Q: What does DFT-PBEsol give for Sn-doped Cu (dilute limit, −0.3 GPa, 390 °C) (remark: positive pressure is hydrostatic tension)?
A: The solute-vacancy binding energy is 0.369 eV and the solute's relaxation volume is 10.0 Å³.